Compound; Symmetry; Case; Functional; Remark; top zone-centre optical mode [cm⁻¹]
Mg3 Se2 Te3 Zn2; R3m; -; DFT (r2SCAN); without LO-TO splitting; 321
Ge1 O8 Sn3; P4̄m2; -2% biaxial strain in the (110) plane; r²SCAN+D3(BJ)-ATM; without LO-TO splitting; 808
L12 MnPt3; Pm-3m; -; DFT (PBEsol); without LO-TO splitting; 210
Ir1 Li1 Ni1 Zr1; F4̄3m; -; hybrid DFT (HSE06); without LO-TO splitting; 412